First-principles data

Si0.5Ge0.5(100)-(2×1), with one H on each dimer atom versus amorphous SiO2 with 4.1 OH per nm², initial uptake of tricarbonyl(trimethylenemethane)ruthenium after the inhibitor (dimethylamino)trimethylsilane (100 Pa; a full layer wherever it stays), precursor pressure at the surface 10 Pa by transition-state theory on HSE06-D3(BJ)//r²SCAN+rVV10 (no better than guessing on published processes) (remark: r2SCAN+rVV10 missed its lab check on sticking probabilities; first steps on ideal surfaces, not a film's selectivity; one patch of a glass that a learned potential made; the limits are for a further step that takes 1 s or no time; the reference surface relaxed to a lower form; the slab has a lower form; this approach missed its lab check on selectivity; uptake on H-terminated SiGe is rough; uptake on SiO2 is rough) -> lower bound of the base-10 logarithm of the relative uptake rate on hydrogen-terminated SiGe versus SiO2 at 150 °C 19.1, lower bound of the base-10 logarithm of the relative uptake rate on hydrogen-terminated SiGe versus SiO2 at 250 °C 15.6, upper bound of the log10 uptake rate on hydrogen-terminated SiGe relative to SiO2 at 150 °C 23.0, upper bound of the log10 uptake rate on hydrogen-terminated SiGe relative to SiO2 at 250 °C 19.5